DFT results

## Pt₃Ag (space group Cmmm, No. 65)
r2SCAN meta-GGA results
mean atoms-in-molecules (AIM) charge on Pt: -0.11 e
mean atoms-in-molecules (AIM) charge on Ag: 0.32 e

## Bi₆TiO₈(PO₄)₂ (space group C2, No. 5)
r2SCAN meta-GGA results
per-atom electron population of the occupied Bi(6s) states: 1.8
occupied Bi 6s band center relative to the valence band maximum: -7.86 eV
per-atom electron population of the occupied Bi(6p) states: 1.3
occupied Bi 6p band center relative to the valence band maximum: -3.33 eV
per-atom electron population of the occupied Ti(3d) states: 2.0
occupied Ti 3d band center relative to the valence band maximum: -3.42 eV

## TaFeP (space group Pnma, No. 62)
r2SCAN meta-GGA results
bare intraband plasma frequency ħω_p: 1.88 eV
smallest principal value of unscreened ħω_p: 1.62 eV
lowest volume plasmon energy E_p: 23.77 eV
solar-weighted absorptance of an optically thick sample: 44 %
fraction of daylight transmitted by a 10-nm-thick film: 17 %
hyperbolic bandwidth: 0.00 eV

## BiCdSe₂Br (space group C2/m, No. 12)
r2SCAN+rVV10 results
per-atom electron population of the occupied Bi(6s) states: 1.9
occupied Bi 6s band center relative to the valence band maximum: -10.15 eV
per-atom electron population of the occupied Bi(6p) states: 2.3
per-atom electron population of the occupied Cd(4d) states: 10
occupied Cd 4d band center relative to the valence band maximum: -7.95 eV
per-atom electron population of the occupied Se(4p) states: 4.7